CsSr(N3)3 (space group C2/c)
functional: r²SCAN + SOC
valence-band spin splitting Δ_v: 0.00 meV
valence-band spin-splitting constant: 0.00 eV Å
spin splitting of the conduction band: 0.00 meV
conduction-band spin-splitting coefficient α: 0.00 eV Å

C17H17BrO3 (space group P-1)
functional: r²SCAN + SOC
valence-band spin splitting Δ_v: 0.00 meV
valence-band spin-splitting constant: 0.00 eV Å
spin splitting of the conduction band: 0.00 meV
conduction-band spin-splitting coefficient α: 0.00 eV Å

SrAs2 (space group P21/c)
functional: r²SCAN + SOC
valence-band spin splitting Δ_v: 0.00 meV
valence-band spin-splitting constant: 0.00 eV Å
spin splitting of the conduction band: 0.00 meV
conduction-band spin-splitting coefficient α: 0.00 eV Å

Cs2ZnPH (space group P21/m)
functional: r²SCAN + SOC
valence-band spin splitting Δ_v: 0.00 meV
valence-band spin-splitting constant: 0.00 eV Å
spin splitting of the conduction band: 0.00 meV
conduction-band spin-splitting coefficient α: 0.00 eV Å